First-principles data

Mg-Hf-In compound Mg₃HfIn₄ in I4/mmm / DFT-r2SCAN / interband part of Im ε(ω) at a photon energy of 0.5 eV 84 / interband part of Im ε(ω) at a photon energy of 0.75 eV 68 / interband part of Im ε(ω) at a photon energy of 1 eV 52 / interband part of Im ε(ω) at a photon energy of 1.25 eV 42 / interband part of Im ε(ω) at a photon energy of 1.5 eV 37 / interband part of Im ε(ω) at a photon energy of 2 eV 32
Ir-Ag-Sn compound Ir₂AgSn₄ in R3̄m / DFT-r2SCAN / interband part of Im ε(ω) at a photon energy of 3 eV 12 / interband part of Im ε(ω) at a photon energy of 5 eV 7.9
Ag-Au-Zn compound Ag₆AuZn in Amm2 / DFT-r2SCAN / interband part of Im ε(ω) at a photon energy of 0.5 eV 75 / interband part of Im ε(ω) at a photon energy of 0.75 eV 26 / interband part of Im ε(ω) at a photon energy of 1 eV 18 / interband part of Im ε(ω) at a photon energy of 1.25 eV 24 / interband part of Im ε(ω) at a photon energy of 1.5 eV 12 / interband part of Im ε(ω) at a photon energy of 2 eV 4.6
Sc-Zr-Rh compound ScZr₃Rh₄ in Pmmm / DFT-r2SCAN / interband part of Im ε(ω) at a photon energy of 3 eV 10 / interband part of Im ε(ω) at a photon energy of 5 eV 13
Sc4Ni13C4 in Cmmm / DFT-r2SCAN / interband part of Im ε(ω) at a photon energy of 0.5 eV 72 / interband part of Im ε(ω) at a photon energy of 0.75 eV 49 / interband part of Im ε(ω) at a photon energy of 1 eV 37 / interband part of Im ε(ω) at a photon energy of 1.25 eV 30 / interband part of Im ε(ω) at a photon energy of 1.5 eV 23 / interband part of Im ε(ω) at a photon energy of 2 eV 19
lanthanum palladium copper phosphide (La₂Pd₃CuP₄) in P4̄m2 / DFT-r2SCAN / interband part of Im ε(ω) at a photon energy of 3 eV 13 / interband part of Im ε(ω) at a photon energy of 5 eV 7.4
yttrium iridium selenide (Y₇Ir₂Se₂) in Imm2 / DFT-r2SCAN / interband part of Im ε(ω) at a photon energy of 3 eV 9.9 / interband part of Im ε(ω) at a photon energy of 5 eV 8.0
Y-Ni-Au-Al compound Y₂NiAuAl₄ in Amm2 / DFT-r2SCAN / interband part of Im ε(ω) at a photon energy of 0.5 eV 11 / interband part of Im ε(ω) at a photon energy of 0.75 eV 14 / interband part of Im ε(ω) at a photon energy of 1 eV 17 / interband part of Im ε(ω) at a photon energy of 1.25 eV 25 / interband part of Im ε(ω) at a photon energy of 1.5 eV 36 / interband part of Im ε(ω) at a photon energy of 2 eV 25
Hf2NbCo2 in Immm / DFT-r2SCAN / interband part of Im ε(ω) at a photon energy of 0.5 eV 69 / interband part of Im ε(ω) at a photon energy of 0.75 eV 52 / interband part of Im ε(ω) at a photon energy of 1 eV 48 / interband part of Im ε(ω) at a photon energy of 1.25 eV 42 / interband part of Im ε(ω) at a photon energy of 1.5 eV 36 / interband part of Im ε(ω) at a photon energy of 2 eV 28
Ti2NiRh2 in Cmc21 / DFT-r2SCAN / interband part of Im ε(ω) at a photon energy of 3 eV 25 / interband part of Im ε(ω) at a photon energy of 5 eV 10
Ti-Ta-Ru compound TiTa₂Ru₃ in P4/mmm / DFT-r2SCAN / interband part of Im ε(ω) at a photon energy of 3 eV 30 / interband part of Im ε(ω) at a photon energy of 5 eV 17
Ba-Mg-Zn compound BaMg₆Zn₂ in P4/mmm / DFT-r2SCAN / interband part of Im ε(ω) at a photon energy of 0.5 eV 86 / interband part of Im ε(ω) at a photon energy of 0.75 eV 54 / interband part of Im ε(ω) at a photon energy of 1 eV 38 / interband part of Im ε(ω) at a photon energy of 1.25 eV 40 / interband part of Im ε(ω) at a photon energy of 1.5 eV 23 / interband part of Im ε(ω) at a photon energy of 2 eV 17
lanthanum nickel carbide in Amm2 / DFT-r2SCAN / interband part of Im ε(ω) at a photon energy of 0.5 eV 3.0 / interband part of Im ε(ω) at a photon energy of 0.75 eV 4.2 / interband part of Im ε(ω) at a photon energy of 1 eV 6.8 / interband part of Im ε(ω) at a photon energy of 1.25 eV 9.6 / interband part of Im ε(ω) at a photon energy of 1.5 eV 14 / interband part of Im ε(ω) at a photon energy of 2 eV 11
Hf-Ir-Cu-In compound HfIrCuIn in F4̄3m / DFT-r2SCAN / interband part of Im ε(ω) at a photon energy of 0.5 eV 40 / interband part of Im ε(ω) at a photon energy of 0.75 eV 10 / interband part of Im ε(ω) at a photon energy of 1 eV 4.8 / interband part of Im ε(ω) at a photon energy of 1.25 eV 10 / interband part of Im ε(ω) at a photon energy of 1.5 eV 19 / interband part of Im ε(ω) at a photon energy of 2 eV 12
lanthanum palladium phosphide (LaPd₄P₂) in P4₂/mnm / DFT-r2SCAN / interband part of Im ε(ω) at a photon energy of 3 eV 10 / interband part of Im ε(ω) at a photon energy of 5 eV 7.0
Pa-Pd-In compound PaPd₆In in P4/mmm / DFT-r2SCAN / interband part of Im ε(ω) at a photon energy of 3 eV 18 / interband part of Im ε(ω) at a photon energy of 5 eV 10